tetragonal CdPtW [No. 129] ((001) in-plane biaxial strain of -1.5%) was studied in r2SCAN, where its near-Fermi-level density of states (DOS, window half-width ≈ 0.2 eV) equals 0.398 states/eV per atom, its strain energy equals 9.816 meV/atom and its mean in-plane stress σ$_{∥}$ (positive = tensile) equals -6.202 GPa.

Within r2SCAN+D3(BJ)+SOC, hexagonal SnAuZr$_{4}$C$_{2}$ [No. 187] is found to have a near-Fermi-level density of states (DOS, window half-width ≈ 0.2 eV) of 0.553 states/eV per atom.

monoclinic GaAu [No. 11] was studied in r2SCAN, where its near-Fermi-level density of states (DOS, window half-width ≈ 0.2 eV) equals 0.252 states/eV per atom and its average electron speed at the Fermi level equals 10.11 10⁵ m/s.

Within PBEsol, tetragonal CuGeP$_{2}$ [No. 122] is found to have a near-Fermi-level density of states (DOS, window half-width ≈ 0.2 eV) of 0.484 states/eV per atom.